Calculations on the (001) face of B-Ta₂O₅ (8.1 Å thick layer) with HSE06 hybrid DFT yield an ionization energy of 9.49 eV.
Calculations on the (100) face of Na₂AgPO₄ (I-42m) (4.8 Å thick layer) with HSE06 hybrid DFT yield an ionization energy of 6.12 eV.
With revTPSS, we obtain for the (110) face of Li₂SiO₃ (Cmc2₁) (14.0 Å thick layer) an ionization energy of 5.74 eV.
Calculations on the (100) face of SrIn₂I₄ (C2/m) (12.2 Å thick layer) with HSE12 yield an ionization energy of 6.26 eV.
With DFT (PBEsol), we obtain for the (010) face of In₄AlAsSb₄ (Imm2) (9.0 Å thick layer) an ionization energy of 4.62 eV.
With HISS, we obtain for the (001) face of K₂TeBr₄I₂ (C2/m) (19.3 Å thick layer) an ionization energy of 6.61 eV.
Calculations on the (010) face of Ga₂Si₂O₇ (P2₁/c) (4.7 Å thick layer) with HSE06 hybrid DFT yield an ionization energy of 8.58 eV.
With DFT (PBEsol), we obtain for the (100) face of Sc₂InGa₂N₅ (C2/m) (10.4 Å thick layer) an ionization energy of 4.88 eV.
With DFT (PBEsol), we obtain for the (11-20) surface of Ca2Au2AsSb (P3m1) (9.0 Å film) an ionization energy of 4.39 eV.
With r2SCAN meta-GGA, we obtain for a sheet of Hf2Zr2SnS10 (C2/m) (2 layers) an ionization energy of 6.82 eV.
With HSEsol, we obtain for the (010) face of Ca₂CdAs₂ (Cmc2₁) (16.2 Å thick layer) an ionization energy of 3.64 eV.
With r2SCAN+rVV10, we obtain for the (11-20) face of CsFeGaF₆ (P312) (8.1 Å thick layer) an ionization energy of 4.27 eV.
With r2SCAN meta-GGA, we obtain for the (100) face of Sr₂OTe (Cmcm) (10.6 Å thick layer) an ionization energy of 3.68 eV.
Calculations on the (100) face of Zn₅S₂SeTe₂ (I-4m2) (6.1 Å thick layer) with r2SCAN+rVV10 yield an ionization energy of 5.26 eV.
With r2SCAN meta-GGA, we obtain for the (010) surface of Al5P4Sb (Cm) (4.0 Å film) an ionization energy of 5.98 eV.
With HSE03, we obtain for the (010) face of Pb₄SnSTe₄ (Cm) (9.1 Å thick layer) an ionization energy of 4.84 eV.
Calculations on a two-dimensional crystal of HfSnPtS₆ (P312) (4-layer) with HISS (remark: doubtful: the cell may not be fully relaxed) yield an ionization energy of 7.49 eV.
Calculations on a two-dimensional crystal of SiC with WC yield an ionization energy of 4.95 eV.
With DFT (PBEsol), we obtain for the (100) face of Sr₂TiPtO₆ (I4/m) (11.0 Å thick layer) an ionization energy of 5.46 eV.
With LAK, we obtain for a two-dimensional crystal of ZrSnS₄ (Pmc2₁) (number of layers: 1) an ionization energy of 7.06 eV.
Calculations on the (001) face of SrGeF₆ (Fm-3m) (12.6 Å thick layer) with HISS yield an ionization energy of 11.39 eV.
Calculations on the (010) face of ordered Ta₀.₅Nb₀.₅P (Pc) (14.1 Å thick layer) with HSE06 hybrid DFT yield an ionization energy of 4.03 eV.
Calculations on a slab cut parallel to the (11-20) plane of RbBS₂ (t ≈ 8 Å, outermost Rb atoms replaced with Cs) with TASK yield an ionization energy of 3.89 eV.
With r2SCAN meta-GGA, we obtain for the (100) surface of CdZn2Te3 (Cmc21) (19.7 Å film) an ionization energy of 5.50 eV.
With LAK, we obtain for the (110) surface of Ge3Si (P21/m) (10.1 Å film, hydrogen-capped) an ionization energy of 4.76 eV.
Calculations on the (010) face of CaAuBiSe₃ (P2₁/m) (8.1 Å thick layer) with HSE06 hybrid DFT yield an ionization energy of 5.47 eV.
Calculations on the (010) face of Ba₂SiO₂S₂ (P2₁/m) (15.1 Å thick layer) with r2SCAN+D4 (remark: doubtful: the cell isn't fully relaxed) yield an ionization energy of 5.66 eV.
With GAM, we obtain for the (111) face of Cs₂PoI₆ (Fm-3m) (20.3 Å thick layer) an ionization energy of 5.70 eV.
Calculations on a two-dimensional crystal of HfSn₂Se₆ (P-31m) (2-layer) with r2SCAN+D3(BJ) yield an ionization energy of 6.41 eV.
With DFT (PBEsol), we obtain for the (11-20) face of ordered CdS₀.₆Te₀.₄ (R3m) (4.3 Å thick layer) an ionization energy of 5.68 eV.
With HSE06 hybrid DFT, we obtain for a slab cut parallel to the (010) plane of Al₂Si₂O₇ (~12 Å thick, indexed on the ordered crystal's axes, outermost Al replaced by Sc) an ionization energy of 6.65 eV.
With r2SCAN meta-GGA, we obtain for the (100) face of Li₂ZrO₃ (Cmmm) (4.2 Å thick layer) an ionization energy of 6.00 eV.